DFT results

Crystal, Case, Functional, Remark, Result
P42/nmc ZrO2 (001) covered by I4mm Pb2ZrTiO6 (110) [perovskite (100)], -, r2SCAN+rVV10, -, work of separation 1.54 J/m²; shortest distance across 1.94 Å; interface dipole -1.24 eV
GaN channel with an a-Ge0.8Mg0.2O1.8 dielectric, -, dielectric-dependent PBE0, a learned potential made the glass, calculated insulator gap 6.086 eV
Te substituting for Si at the TiN(001)/Si(001) interface, 1.35 x 10^14 cm^-2, HSE06, a lone dopant may differ; an idealized interface; the same calculation in r2SCAN failed its lab check, "energy relative to the main interface site (in place of Si, in the interior of Si) 3.12 eV; energy relative to the main interface site (in place of Si, in the third atomic layer of Si) 1.67 eV; energy relative to the main interface site (in place of Si, in the first atomic layer of Si) 0.00 eV"
I-42d MgSiAs2 (110) covered by C2/m Sc2Si2O7 (010), -, r2SCAN+rVV10, -, work of separation 0.87 J/m²; shortest distance across 1.99 Å; interface dipole -1.86 eV
"Ge0.84375Si0.15625/Ge0.6875Si0.3125, (001) orientation, at the in-plane lattice constant of Si0.25Ge0.75", -, HSE06 with spin–orbit coupling, -, electron barrier from the first layer into the second -0.136 eV; hole barrier from the first layer into the second 0.138 eV; calculated first layer's gap 0.899 eV; calculated second layer's gap 0.902 eV
film of Tb on AlGaN2 (0001), -, r2SCAN with HSE06 band edges, this method failed its lab check; 4f levels left out, electron barrier 2.68 eV; hole barrier 1.50 eV
amorphous Sm0.7Si0.3O1.65 on GaN, -, r²SCAN, a learned potential made the glass, insulator density 5.885 g/cm³; insulator's optical permittivity 3.447
film of HfB2 on 3C-SiC (110), -, r²SCAN, -, interface energy 3.07 J/m²